| Formula | Space group | System | Functional | Remark | Result |
|---|---|---|---|---|---|
| Ba<sub>3</sub>TiS<sub>5</sub> | I4/mcm | V<sub>Ba</sub> center, site 8h at 0.16 0.66 0 | r²SCAN+rVV10 with HSE06 band edges | further charges may be stable | trap level E<sub>t</sub> − E<sub>v</sub> (+2/0) 0.67 eV; trap depth E<sub>c</sub> − E<sub>t</sub> (+2/0) 1.54 eV; trap level E<sub>t</sub> − E<sub>v</sub> (0/-1) 0.68 eV; trap depth E<sub>c</sub> − E<sub>t</sub> (0/-1) 1.53 eV; trap level E<sub>t</sub> − E<sub>v</sub> (-1/-2) 0.76 eV; trap depth E<sub>c</sub> − E<sub>t</sub> (-1/-2) 1.44 eV |
| Ba2WO3F4 | Cc | Ba migration by the interstitial mechanism, charge: 2, path: the easiest | HSE06 on a learned potential's paths | - | barrier height for migration 1.09 eV |
| Ca<sub>5</sub>ZnO<sub>6</sub> | C2/m | Li<sub>Ca</sub> center, site 4g at 0 0.34 0, in the growth that favours it most | r²SCAN with HSE06 band edges | - | defect formation energy at mid-gap -0.42 eV |
| iron ditelluride (FeTe<sub>2</sub>) | Pa-3 | neutral V<sub>Te</sub> center, Te-rich | r2SCAN | - | defect formation energy 1.4 eV |